When YCuAu2(2 1 1) (Pmmn, no. 59) is calculated with r2SCAN+rVV10, the vacuum work function is 3.86 eV. When the (0001) surface of Tb2SI2 (R-3m) is calculated with r2SCAN+rVV10, the surface energy per unit area is 0.13 J/m². When AlO(NO3) (Pnma, no. 62) is calculated with an optimally tuned hybrid (PBE-based), the theoretical Eg^dir − Eg (optimally tuned hybrid) is 0.21 eV, the SR exact-exchange weight from optimal tuning is 36.1 % and the position variance ⟨r²⟩ − ⟨r⟩² of the tuning Wannier function is 0.99 Å². We ran r2SCAN on CaMn2Co5 (P-3m1, no. 164) and found that its volumetric mass density is 5.91 g/cm^3, its formation energy ΔEcp relative to the most competing phases is 28 meV per atom, its cohesive energy (E_coh) is 4.11 eV per atom and its total density of states (TDOS) at EF is 0.47 per eV per atom. When Cs4MnFe3O8 (P1) is calculated with HSE06, the volume per atom is 20.0 Å3/atom. We ran r2SCAN on Ba3Sn2 (P43212) and found that its volumetric mass density is 5.36 g/cm^3, its formation energy ΔEcp relative to the most competing phases is -3 meV per atom and its cohesive energy (E_coh) is 3.33 eV per atom. When Ta5C3 (R-3m) is calculated with r2SCAN, the formation enthalpy is -0.70 eV per atom. When Mn2MoO6 (P312, no. 149) is calculated with r2SCAN+U, the volume per atom is 10.9 Å3/atom. When As2O5 (C2/c, no. 15) is calculated with diffusion Monte Carlo on cohesion (with LDA's fixed nodes), the DMC cohesive energy is 4.04 eV per atom. Measurements on As2O5 (P212121) find a cohesive energy of 4.0329 eV per atom (0 K). We ran r2SCAN on NiZrWN4 (Imma, no. 74) and found that its volume per atom is 11.8 Å3/atom. We ran r2SCAN on Heusler Co2FeGe(1 1 1) and found that its vacuum work function is 4.68 eV. When GeRu2O5 (P21) is calculated with r2SCAN, the formation enthalpy is -1.27 eV per atom. We ran r2SCAN on Ni3Pt4 (I4/mmm, no. 139) and found that its maximum atomic magnetic moment μ_max is 1.09 Bohr magnetons, its volume magnetization μ0M is 0.47 T, its absolute DOS spin polarization at EF is 48 % and its energy of the lowest non-ferromagnetic order relative to the ferromagnetic state is 11 meV per magnetic atom. We ran PBEsol on Mn2Al2C3 (R-3m) and found that its maximum atomic magnetic moment μ_max is 0.77 Bohr magnetons, its volume magnetization μ0M is 0.00 T, its absolute DOS spin polarization at EF is 0.00 % and its energy of the lowest non-ferromagnetic order relative to the ferromagnetic state is -14 meV per magnetic atom. When CaCO3(11-22) (P6_3/mmc, no. 194) is calculated with r2SCAN, the surface energy per unit area is 0.56 J/m². Measurements on CaCO3 (R-3c) find a surface energy of 0.23 J/m² (single crystal, 298 K). When CoFe2O4 (Imma) is calculated with the RPA on the spins' coupling (on r2SCAN+U's orbitals), the FM stabilisation energy in the random-phase approximation (RPA) is -204 meV per magnetic atom.